Cu2ScAl3O8 (space group R-3m); DFT-PBEsol; E_f: -2.4 eV per atom
CdSrOTe (space group Cmcm); DFT-PBE; density ρ: 5.668 g cm⁻³; mean distance to the closest neighbouring atom: 2.520 Å; lattice constant a: 4.299 Å; lattice constant b: 14.75 Å; lattice parameter c: 6.349 Å; average distance from the Cd site to its 2 nearest neighbors: 2.214 Å
HgCd2S2Se (space group P3m1), -0.8% biaxial strain in the (0001) plane; PET-OMAD-S (machine-learned potential); volume: 26 Å^3/atom
SnPbBa2O6 (space group I4/m), at 6 GPa; AM05; calculated band gap: 0.4 eV
gallium tantalate (GaTaO4) (space group Pmc2_1); MACE-MPA-0 (machine-learned potential); G_Hill: 43.83 GPa; Young's modulus (Voigt–Reuss–Hill average): 110.9 GPa; ν (Hill average): 0.265; polycrystalline longitudinal sound velocity: 4.460 km s⁻¹; polycrystalline transverse sound velocity: 2.522 km s⁻¹; Debye characteristic temperature from elastic data: 358.5 K
ordered Mg0.5Zn0.5O (space group P3m1), at 10 GPa; GW (G0W0@PBE); calculated band gap: 3.3 eV [lab value: Mg0.5Zn0.5O (alloy): band gap = 4.5 eV (film)]
TaAlCa2O6 (space group P4/mmm); HSEsol; calculated E_g^dir: 3.609 eV
Hg7ZnSe3Te5 (space group R3m), +2.25% biaxial strain in the (0001) plane; Stillinger-Weber (force field); volume: 32 Å^3/atom